{"compound": "gas-phase ligand exchange WH2Cp2 + SiH2I2 → WHCp2I + SiH3I", "method": "ωB97X-D3(BJ)", "W-I distance (new bond in the first product) [Å]": 2.77, "W-I Mayer bond order (new bond in the first product)": 0.82, "Hirshfeld charge on the W in the first product [e]": 0.23, "Si-H distance (new bond in the second product) [Å]": 1.48, "Si-H Mayer bond order (new bond in the second product)": 0.95, "Hirshfeld charge on the Si in the second product [e]": 0.28}